We ran r2SCAN with semicore states on an In atom (bonded to 5 O at 2.05 to 2.41 Å) in amorphous InGaZnO4 of low density (4.75 g/cm³) (defect-free, quenched sample 6) (remark: such values missed their lab check, which had only other elements; a learned potential made the glass; the sign means little, as η is near 1) and found that its nuclear quadrupole interaction constant C_Q(¹¹⁵In) is -283 MHz.